formula	symmetry	case	theory	result
Co2 Ge1 Ti1	Fm-3m	-	the study of a magnetic slab (r2SCAN)	bulk-to-surface increase in magnetic moment Δμ of the most strongly magnetic species -0.25 Bohr magnetons
Pt3 Y5	C2/c	-	DFT-r2SCAN	elongation of the Wulff shape 1.01; particle flatness (Wulff model) 1.169; surface area fraction of the dominant form on the equilibrium crystal shape 16 %; Wulff-averaged surface energy 1.10 J m⁻²; formation energy of a 5 nm nanoparticle -0.847 eV atom⁻¹; sphericity of the Wulff shape 0.96
Mo3 Si4	I4/mmm	isolated Mg impurity	DFT-r2SCAN	enthalpy of solution of Mg 0.89 eV; solution energy of Mg referenced to its chemical potential at saturation 0.92 eV; change in crystal volume on incorporating a single magnesium impurity 4.1 Å^3
Al4 As4 Cd1 Se1	R3m	-	DD-r2SCANH with spin-orbit coupling	calculated E_gap 2.4 eV
Sr24Sb8(BSeO2)(BO3)7	Amm2	-	r2SCANh	magnetization M 0.0 μB per atom
Au2 Pd1 Y1	Pmmn	-	DFT (LDA)	mass density 13.81 g/cm³; energy above the lowest-energy combination of other phases 5 meV per atom; D(E_F) 0.34 per eV per atom
Sn3 Ti5	P6_3/mcm	-	DFT-r2SCAN	mass density 6.51 g/cm³; energy above the lowest-energy combination of other phases -1 meV per atom; E_coh per atom 4.54 eV atom⁻¹; D(E_F) 0.67 per eV per atom
PbGeS2	Pmc21	(112) surface	r2SCAN+rVV10	specific surface energy 0.5 J m⁻²